Calculated properties

moganite (SiO₂), point defect N_O (site 2 of 3), 4.17% N by DFT-PBEsol → lattice parameter along the a axis 13.90 Å, b lattice parameter 4.941 Å, cell length c 8.796 Å, average distance from the dopant site to its 2 nearest neighbors 1.708 Å, per-atom volume change ΔV/V0 0.406 %
HfTiO4 in C2/m, (001) surface, 21.6 Å film by DFT-PBEsol → electron affinity 3.63 eV
ZrTi2N3 in P-3m1, neutral Zr vacancy, 24-atom cell, from the pure elements by LAK (remark: doubtful: it includes the strain energy of another functional's geometry) → formation energy 1.29 eV
NiFe in Fmmm, point defect V_Ni× (next to 7 Fe and 5 Ni), 32-atom cell, Ni-rich by DFT-r2SCAN (remark: doubtful: it includes the strain energy of another functional's geometry) → formation energy 1.49 eV
InGaNAs in R3m by DFT (LDA) → near-Fermi-level density of states (DOS, window half-width ≈ 0.2 eV) 0.103 states/eV per atom
Si₂GeN₄ in P2₁/m, (010) surface plane, 6.0 Å film by MACE-MPA-0 (machine-learned potential) → specific surface energy 2.20 J/m2
spinel ZnIn₂O₄ in Fd-3m by DFT-PBEsol → volume 12.9 Å3/atom
zincblende AlP in F-43m, (110) surface plane, 3.9 Å film by DFT-r2SCAN → electron affinity 3.63 eV
NiCu in P-6m2, (11-20) surface plane, 8.6 Å film by DFT-r2SCAN (remark: doubtful: it includes the strain energy of another functional's geometry) → specific surface energy 2.15 J/m2
W₂MoSi₆ in C2/m by DFT-PBE → near-Fermi-level density of states (DOS, window half-width ≈ 0.2 eV) 0.089 states/eV per atom
trigonal Te by PBE+D3(BJ) → lattice parameter along the a axis 4.309 Å, cell length c 5.957 Å, mass density 6.637 g/cm^3, average distance from each atom to its closest neighbor 2.926 Å, avg. distance from Te to its 2 NNs 2.926 Å; vs observed: a = 4.45, c = 5.93 Å (298 K), density 6.25 g/cm³ (hexagonal-rhombohedral)
SnF₂ in Fm-3m by DFT (LDA) → formation energy per atom -2.35 eV atom⁻¹; vs observed: SnF2 (monoclinic, C2/c): formation enthalpy -649 kJ/mol